First-principles data

Cs3Ag2F6 (C2/c)
functional: r2SCAN+rVV10
bulk modulus B: 36 GPa

Ti3TaC4 (Pm-3m)
functional: r²SCAN
surface energy of the most stable facet and termination: 1.64 J/m2
WF of the most easily formed facet in its most stable termination: 3.88 eV

MnFeCoNi (F-43m), (331) facet
functional: r²SCAN
surface formation energy: 2.44 J/m2

orthorhombic calcium metatantalate, (010) facet
functional: r²SCAN
surface formation energy: 1.10 J/m2

TlAg2GaSe4 (I-4)
functional: the study of doping limits (r2SCAN, against HSE06's band edges)
E_CBM − E_pin for n-type doping: -0.332 eV
p-type doping limit relative to the valence band maximum: 0.12 eV

LaPdSn (P-62m), (11-21) facet
functional: r²SCAN
surface formation energy: 0.96 J/m2

MgIn2GeN4 (Pmn2_1)
functional: evGW0 from r2SCAN
lowest direct quasiparticle bandgap at the evGW₀ level: 2.45 eV

MgMnTe2 (P-4m2), gap: HSE06, wavelength: 589, thickness: 500
functional: r2SCAN+rVV10
calculated Kane energy at the minimum direct band gap: 0.02 eV

ZrGe2O6 (P-31m), (10-11) surface
functional: r2SCAN+rVV10
χ (semilocal DFT): 3.91 eV
IE (semilocal DFT): 8.08 eV

C15 SrAl2
functional: r²SCAN
lowest formation energy of an A_B + B_A antisite defect pair: 2.88 eV

KAu2Cd3 (C2/m)
functional: r²SCAN
shear modulus: 8 GPa
Young's modulus of elasticity: 23 GPa

CuMn2O5 (C2/c), (310) surface
functional: r2SCAN+U+rVV10
surface formation energy: 1.47 J/m2

Ru5Ir4 (I4/mmm), (110) facet
functional: r²SCAN
surface formation energy: 3.19 J/m2

zinc blende Ge0.5Si0.5
functional: DD-r2SCANH with spin-orbit coupling
calculated band gap E_g: 1.02 eV
experiment: Ge0.5Si0.5 (alloy, amorphous): optical gap = 1.45 eV (film, hydrogenated a-Si,Ge:H, about 50 at.% Ge, glow discharge, Tauc plot)

Bi2W3O10(TeO3)2 (C2/c), As incorporated on the Te sublattice
functional: the study of a defect in HSE06 (with r2SCAN's lattice and size correction)
depth of the defect donor level from the conduction band edge (HSE06 hybrid functional): 2.77 eV
HSE06 acceptor ionisation energy of the defect, measured from the top of the valence band: 1.56 eV
min(E_T − E_V, E_C − E_T) for the deepest defect level in HSE06: 1.56 eV

Au2Ga2Sb (P6_3/mmc), neutral vacant Ga site, gallium chemical potential at its upper limit
functional: r²SCAN
E_form: 0.59 eV

La3Pt5 (P-62m)
functional: r²SCAN
formation energy: -1.21 eV atom⁻¹

Sc11W12MoO48 (P2/m)
functional: r2SCAN+U
density: 7.02 g/cm³
E_compound − E_competing phases: 0 meV atom⁻¹

TlBSe3 (Cc)
functional: r²SCAN
ionisation energy of a hydrogen-like donor: 19.2 meV
donor Bohr radius: 19.2 angstrom
ε_static (point-charge screening): 20.3

BiScO2 (P6_3/mmc)
functional: r²SCAN
bulk modulus B: 131 GPa

PdTe2 (P-3m1)
functional: r²SCAN
density: 7.99 g/cm³
E_compound − E_competing phases: -54 meV atom⁻¹
E_coh: 3.21 eV atom⁻¹
Fermi-level density of states: 0.47 per eV per atom
experiment: density = 8.33 g/cm³ (Cd(OH)2 (C6) type, single crystal, pycnometry)

Sc6WO12 (R-3)
functional: HSE
remark: without LO-TO splitting
ω_max(Γ): 859 cm⁻¹

Ba7Sr8MnO16 (C2/m)
functional: r2SCAN0
remark: the magnetic order is undecided
site magnetic moment (max.): 4.13 μ_B
μ_0M_s: 0.00 T
E(lowest non-FM order) − E(FM): 0.0 meV per magnetic atom

Ti2RhAl (I4/mmm)
functional: r²SCAN
volume: 15.3 Å³/atom